Calculated properties

polar orthorhombic HfO2 (space group Pca21), W_Hf, net spin 1 μB at charge +1 and 2 μB at charge 0 by DD-r²SCAN (remark: from an extrapolated curve; such barriers missed their lab check, and real ones can be far lower) → classical capture barrier from the configuration-coordinate curves (hole capture at charge 0) 2.09 eV
wurtzite GaN (space group P63mc), Ca on Ga's site next to Cd on Ga's site, net spin 0 μB at charge 0 and 1 μB at charge -1 by DD-r²SCAN (remark: the spin is unsure; may be a broken-symmetry spin state; the carrier's state changes on the way, so the curve is extrapolated; from an extrapolated curve; such barriers missed their lab check, and real ones can be far lower) → classical capture barrier from the configuration-coordinate curves (electron capture at charge 0) 1.92 eV
4H-SiC (space group P63mc), Mg_Si-B_Si associate, on the quasi-cubic site of Si and the quasi-cubic site of Si, net spin 3 μB at charge 0 and 2 μB at charge -1, in a metastable form at charge -1 by DFT-HSE06 (remark: the spin is unsure; the carrier changes its orbital on the way; such barriers missed their lab check, and real ones can be far lower) → classical capture barrier from the configuration-coordinate curves (hole capture at charge -1) 0.18 eV, Marcus capture barrier (hole capture at charge -1) 0.13 eV